Formula & Space group & System & Theory & Remark & Result \\
\hline
CoSi2 & Fm-3m & cleavage on the (311) plane, fluorite-type structure, cut between atomic planes 0.40 Å apart, with Co outermost on one side and Si on the other & r²SCAN & may be of another magnetic state; r2SCAN probably overstates the clean faces' magnetism & largest magnetic moment on any atom after rigid separation by 1.9 Å 0.57 μ_B; largest magnetic moment on any atom after rigid separation by 2.6 Å 0.81 μ_B; largest magnetic moment on any atom after rigid separation by 3.6 Å 0.89 μ_B; largest magnetic moment on any atom after complete rigid separation 0.90 μ_B \\
cubic Nb & Im-3m, no. 229 & freestanding (100) thin film (t = 0.66 nm), 4-atomic-layer-thick film & r²SCAN & magnetic here, unlike the bulk, perhaps spuriously; functionals differ widely on its moments & maximum atomic magnetic moment 0.64 μ_B; min. on-site moment μ_min (negative if antiparallel to μ_max) -0.05 μ_B; sum of local magnetic moments per 4-atom cell 1.18 μ_B \\
Co & P63/mmc & cleavage through a sheet of In on Co sites in the (0001) plane, 4.78 In per nm² or 1 per 4 primitive cells of the plane, neutral cell, cut between atomic planes 1.98 Å apart & PBEsol & - & largest magnetic moment on any atom after rigid separation by 0.25 Å 1.69 μ_B; largest magnetic moment on any atom after rigid separation by 0.45 Å 1.73 μ_B; largest magnetic moment on any atom after rigid separation by 0.53 Å 1.74 μ_B; largest magnetic moment on any atom after rigid separation by 0.65 Å 1.75 μ_B; largest magnetic moment on any atom after rigid separation by 0.9 Å 1.77 μ_B; largest magnetic moment on any atom after rigid separation by 1.4 Å 1.78 μ_B \\
cubic intermetallic RuAl & Pm-3m, no. 221 & isolated [110] wire in vacuum, 0.49 nm in diameter,, Al3Ru3 per period, 6 atoms in total & RPBE on rescaled r2SCAN geometries & partly reconstructed from the ideal cut; functionals differ widely on its moments; its moments gain little, and may vanish with more k-points; another spin state competes & maximum atomic magnetic moment 0.12 μ_B; min. on-site moment μ_min (negative if antiparallel to μ_max) 0.00 μ_B; sum of local magnetic moments per 6-atom cell 0.20 μ_B \\
CoSi & P213 & free-standing 0.78 nm diameter [100] nanowire, 20 atoms per repeat, as Co10Si10 & RPBE on rescaled r2SCAN geometries & functionals differ widely on its moments; another spin state competes & maximum atomic magnetic moment 0.77 μ_B; min. on-site moment μ_min (negative if antiparallel to μ_max) -0.26 μ_B; sum of local magnetic moments per 20-atom cell 1.59 μ_B \\